1. amorphous SiO2 with 2.1 OSiMe3 and 2.1 OH per nm², Hf atom (bonded to 4 Cl, and to 2 O of the surface) of intact adsorbed HfCl4, coverage 0.69 per nm²: HSE06 ΔSCF on r²SCAN+rVV10 geometries (remark: not checked against measurements; one small patch, and a learned potential made the glass; the surface is metastable, as it has a lower form; less sure for a transition metal in a compound) shift in Hf 4f7/2 core ionisation energy relative to hafnium attached to 4 Cl in HfCl₄ gas -2.10 eV
2. hydroxyl-covered monoclinic HfO₂(1̄11) with OH densities of 2.3 nm⁻² (terminal) and 2.3 nm⁻² (bridging), surface Hf atom (bonded to 7 O and H; 2.0 Å below the adsorbate-free surface's top heavy atom) beside intact adsorbed SiH3(NEt2), surface coverage 0.76 nm⁻²: HSE06 ΔSCF on r²SCAN+rVV10 geometries (remark: its lab check passed, but had no case like this; less sure for a transition metal in a compound) ΔE_B(Hf 4f7/2) relative to the substrate line 0.08 eV
3. clean Pt(111) surface, Hf atom (bonded to 4 Cl, and to 2 Pt of the surface) of intact adsorbed HfCl4, surface coverage 0.94 nm⁻²: r²SCAN ΔSCF on r²SCAN+rVV10 geometries (remark: not checked against measurements; less sure for a transition metal in a compound) XPS chemical shift of Hf 4f7/2 vs. Hf bonded to 4 Cl in HfCl₄(g) (adsorbate-free surface work function added) -2.66 eV, Hf 4f7/2 binding-energy shift excluding final-state relaxation, with the pre-adsorption surface work function added (reference: Hf bonded to 4 Cl in gas-phase HfCl₄) -0.02 eV, final-state (FS) term of the Hf 4f7/2 CLS (ref. Hf bound to 4 Cl in HfCl₄ gas, adsorbate-free surface WF added) -2.64 eV
4. bare NiSi(010), in the setting Pnma, whose b is the shortest axis, Hf atom (in HfI2; bonded to 2 I, and to 3 Si and 3 Ni of the surface) of reacted HfI4 (split into HfI2 (on Ni and Si), I (on Ni) and I (on Si)), coverage 0.89 per nm²: RPBE ΔSCF on r²SCAN+rVV10 geometries (remark: not checked against measurements; the thin slab distorts; the surface is metastable, as it has a lower form; other products may be lower; less sure for a transition metal in a compound) XPS chemical shift of Hf 4f7/2 vs. Hf bonded to 4 I in HfI₄(g) (adsorbate-free surface work function added) -3.52 eV
5. bare α-Al2O3(1-102), Hf atom (bonded to 4 Cl, and to 2 O of the surface) of intact adsorbed HfCl4, coverage 0.82 per nm²: HSE06 ΔSCF on r²SCAN+rVV10 geometries (remark: not checked against measurements; less sure for a transition metal in a compound) shift in Hf 4f7/2 core ionisation energy relative to hafnium attached to 4 Cl in HfCl₄ gas -1.90 eV
6. β-phase Si₃N₄(0001) with F and NH densities of 6.0 and 6.0 per nm², Hf atom (bonded to 4 F, and to F of the surface) of intact adsorbed HfF4, surface coverage 0.67 nm⁻²: PBEsol ΔSCF on r²SCAN+rVV10 geometries (remark: not checked against measurements; less sure for a transition metal in a compound) shift in Hf 4f7/2 core ionisation energy relative to hafnium attached to 4 F in HfF₄ gas -1.48 eV
7. clean CoSi₂(111) surface with Si–Co–Si trilayer termination, Hf atom (bonded to 4 I, and to Co and 3 Si of the surface) of intact adsorbed HfI4, surface coverage 0.91 nm⁻²: RPBE ΔSCF on r²SCAN+rVV10 geometries (remark: not checked against measurements; at best metastable, as a reacted form is lower; less sure for a transition metal in a compound) XPS chemical shift of Hf 4f7/2 vs. Hf bonded to 4 I in HfI₄(g) (adsorbate-free surface work function added) -2.15 eV
8. hydroxylated wurtzite ZnO(101̄0) with 3.0 on-top OH, 3.0 μ-OH and 3.0 H₂O per square nanometre, Hf atom (in C9H24HfN3; bonded to 3 N, and to 2 O of the surface) of the adsorbed product of the step O-H* + Hf(NEtMe)4 → O-Hf(NEtMe)3* + HNEtMe, surface coverage 0.75 nm⁻²: r²SCAN ΔSCF on r²SCAN+rVV10 geometries (remark: not checked against measurements; the product may have lower forms; less sure for a transition metal in a compound) chemical shift of the Hf 4f7/2 binding energy relative to hafnium bonded to 4 nitrogen atoms in gaseous tetrakis(ethylmethylamido)hafnium -0.24 eV, ΔBE_initial(Hf 4f7/2) vs. Hf bonded to 4 N in gaseous Hf(NEtMe)4 0.46 eV, final-state (screening) contribution to the Hf 4f7/2 core-level shift relative to Hf bonded to 4 N in gaseous Hf(NEtMe)4 -0.70 eV
9. monoclinic ZrO₂(001) hydroxylated to 7.5 bridged OH groups/nm², Hf atom (in C6H18HfN3; bonded to 3 N, and to 3 O of the surface) of the adsorbed product of the step O-H* + Hf(NMe2)4 → O-Hf(NMe2)3* + HNMe2, surface coverage 0.93 nm⁻²: r²SCAN ΔSCF on r²SCAN+rVV10 geometries (remark: not checked against measurements; the product may have lower forms; less sure for a transition metal in a compound) Hf 4f7/2 core-level binding energy shift relative to hafnium bonded to 4 nitrogen atoms in gas-phase tetrakis(dimethylamido)hafnium 0.22 eV, initial-state Hf 4f7/2 binding-energy shift with respect to Hf bonded to 4 N in the gas-phase Hf(NMe2)4 molecule 1.12 eV, final-state (screening) contribution to the Hf 4f7/2 core-level shift relative to Hf bonded to 4 N in gaseous Hf(NMe2)4 -0.90 eV